Simulation summary

1. free-standing Hf0.5Zr0.5O2 slab (parent phase: antipolar orthorhombic Pbca, orientation: (010), cation layers: 6), clean film at a biaxial strain of +3%, Hf planes alternating with Zr planes, indexed to a 10.0 × 5.2 × 5.1 Å bulk cell: one-shot HSE06 on r²SCAN+rVV10 orbitals and geometries (remark: not checked against measurements; it may have no barrier to the lower form; only metastable) surface energy (mean of both faces, relative to the equally strained crystal) 1.3 J/m2, energy relative to the bulk monoclinic (P21/c) phase without strain 502.0 meV per cation
2. a free-standing (110) film of 8 cation layers cut from polar orthorhombic (Pca21) ZrO2, polar axis c, 2×1 cell, bare: LDA on r²SCAN+rVV10 geometries (remark: not checked against measurements) surface energy (mean of both faces) 1.7 J/m2, energy relative to the bulk monoclinic (P21/c) phase 539.4 meV per cation, energy of the crystal that it was cut from relative to the bulk monoclinic (P21/c) phase 40.1 meV per cation, magnitude of the difference between its faces' vacuum levels 0.01 eV
3. substrate-free HfO2 film with a thickness of 6 cation layers, cut parallel to the (010) plane of the polar Pca21 crystal, polar c axis, 2×1 supercell, clean surfaces: r²SCAN+rVV10 (remark: not checked against measurements) surface energy (mean of both faces) 2.2 J/m2, energy relative to the bulk monoclinic (P21/c) phase 643.4 meV per cation, energy of the crystal that it was cut from relative to the bulk monoclinic (P21/c) phase 44.8 meV per cation, magnitude of the difference between its faces' vacuum levels 0.03 eV